Calculated properties

compound & space group & case & method & remark & result \\
\hline
beta-Ga2O3 & C2/m & Al on Ga's site next to Ca on Ga's site, charge -1, on the Ga site with 6 O at 1.94 to 2.07 Å & r²SCAN & - & O Bader charge (one atom, 1.3 Å from the defect center) -1.44 e; O Bader charge (one atom, 1.5 Å from the defect center) -1.41 e; O Bader charge (one atom, 2.4 Å from the defect center) -1.39 e; O Bader charge (one atom, 2.5 Å from the defect center) -1.38 e; average partial charge from Bader analysis of 2 oxygen atoms 2.7 Å away from the defect center -1.33 e; Ga Bader charge (one atom, 2.7 Å from the defect center) 1.99 e \\
β-Si$_{3}$N$_{4}$ & - & complex formed by a nitrogen vacancy defect and a hydrogen interstitial, N site with Si coordination number 3 and average bond distance 1.74 Å, supercell moment 1 μB for charge -1, 0 μB for charge -2, metastable atomic arrangement for charge -2 & HISS & one charge is never the lowest (negative U); this method missed its lab check & (-1/-2) CTL above the VBM 4.61 eV; (-1/-2) CTL below the CBM 2.01 eV \\
uncoated AlN(10-10) substrate & - & ordered monolayer of the sulfonic acid C10H5F17O3S (R-SO3H → RSO3* + H*, R = 1H,1H,2H,2H-perfluorodecyl, H* on a surface anion), surface density 2.59 molecules per nm², 2 in each cell & BEEF-vdW on rev-vdW-DF2 geometries & not checked against measurements & reaction energy per molecule relative to the uncoated surface and gas-phase molecules (negative = favorable) -5.44 eV \\
chlorine incorporated in place of oxygen in an amorphous In-Ga-O network (In-to-Ga ratio of 1 to 2) & - & at an O site originally bonded to Ga at 1.79 Å, Ga at 1.83 Å & HSE06 & a learned potential made the glass; not checked against measurements; one site in one model & Fermi level, counted upwards from the conduction band minimum, at which the ion takes two electrons and parts into a neutral O vacancy and a distant ion (charge +1) -0.19 eV \\